Simulation summary

single Na atom on unsupported monolayer hexagonal BN with a one-ring, six-atom pore | r2SCAN+rVV10 (remark: not checked against measurements; the atom falls into the opening, which then holds it; leaving the opening costs more) | activation energy for penetration of the sheet from the site where it lands 0.00 eV
gaseous [W(OH)5]2 | PBE0-D3(BJ) (remark: a ground state's spin is unsure) | shortest W-O bond in the coordination sphere of the central atom 1.862 angstrom | longest center-to-ligand W-O distance 2.173 angstrom | IAO atomic charge at the W center 1.89 e | QTAIM atomic charge q(W) at the central atom 2.89 e | r(M···M) between the two central atoms 3.392 angstrom
[Hf(H₃SiO₄)₂(OH)₂(H₂O)₂](aq), octahedral, singlet, ligand bound by 2 O, protonated at O ×6; ligand, in any protonation state: silicate | ωB97M-V/SMD//B3LYP-D4 with no outer waters | E(HOMO) -10.806 eV | orbital energy of the possibly diffuse LUMO 0.412 eV | gas-to-solution transfer energy (continuum solvent model) -260.4 kJ mol⁻¹ | molecular electric dipole moment 19.96 D
loss of one I atom from adsorbed SiH₃I to the Co/Si-terminated CoSi(100) surface, leaving SiH₃* and I* | r2SCAN+rVV10//rev-vdW-DF2 (remark: the same calculation in rev-vdW-DF2 missed its lab check; it probably has a faster way to split; the slab's lower magnetic state isn't used) | activation barrier relative to the adsorbed reactant 0.31 eV | transition-state energy relative to the gas-phase reactant -1.95 eV